First-principles data

crystal	symmetry	system	functional	remark	result
Mo1 W3	P2/m	biaxially strained by -1.6% in the (100) plane	AM05	-	density of states within about 0.2 eV of the Fermi level 0.485 states/eV per atom; mean Fermi velocity 7.472 10⁵ m/s
InCu3O2	P2	+1.2% biaxial strain in the (001) plane	DFT-LDA	-	energy relative to the unstrained cell 0.175 meV/atom; mean in-plane stress, positive in tension 0.158 GPa
Nb5 Ru7 Ta1 Ti1	Amm2	-1% [100] uniaxial strain	GGA-PBE	-	longest distance from Ru to its first shell of neighbours 3.137 Å; mean transverse strain 0.310 %
Al1 Ga1 In2 O6	R3	biaxially strained by +0.8% in the (0001) plane	GGA-PBE	-	lattice constant a 5.301 Å; lattice constant c 13.70 Å; density 6.310 g/cm³; mean distance to the nearest neighbour 1.983 Å; shortest distance from Ga to its first shell of neighbours 1.973 Å; longest distance from Ga to its first shell of neighbours 2.146 Å
C2 N3 Nb3 Ta2	Amm2	biaxially strained by +3.6% in the (001) plane	GGA-PBEsol	-	volume 11 Å³/atom
Y2AlInN4	R3m	-	GGA-PBE	doubtful: it includes the strain energy of another functional's geometry	formation energy -1.1 eV/atom
TiCu3O4	P2/m	at 1.5 GPa	r²SCAN	-	longest distance from O to its first shell of neighbours 2.015 Å; change in volume -1.167 %
WMoS2Se2	-	sheet, +0.8% uniaxial strain along a shortest lattice vector	GGA-PBE	-	lowest optical phonon at the zone centre (negative if imaginary) 113.5 cm⁻¹
C15 SrRh2	-	-	RPBE	-	volume 20 Å³/atom
BiCrS2Br2	Pmm2	+1.2% uniaxial strain along [010]	vdW-DF2	-	density of states within about 0.2 eV of the Fermi level 0.241 states/eV per atom; spin polarisation near the Fermi level 99.50 %; largest spin moment on one atom 3.190 μB
Co3 Cu3 Fe2	P4mm	-	SevenNet-0 (machine-learned potential)	-	formation energy 0.1 eV/atom
Co2 Nd3 Si3	Cmcm	-	GGA-PBE	-	volume 20 Å³/atom
HfZrCN	P3m1	+1.2% uniaxial strain along [1-100]	optB88-vdW	-	density of states within about 0.2 eV of the Fermi level 0.315 states/eV per atom; mean Fermi velocity 5.110 10⁵ m/s; energy relative to the unstrained cell 2.183 meV/atom; uniaxial stress, positive in tension 4.792 GPa
GeSiC2	P-6m2	at 2 GPa	GFN1-xTB (tight binding)	doubtful: it relaxed to a cell whose proportions differ from the given one's by over 8%	calculated band gap 1.4 eV
CdMg4SSe4	Imm2	-	GGA-PBEsol	-	static dielectric constant 8
Mg1 N2 Sn1	P3m1	biaxially strained by -2% in the (0001) plane	GGA-PBE	without LO-TO splitting	highest zone-center phonon 655 cm-1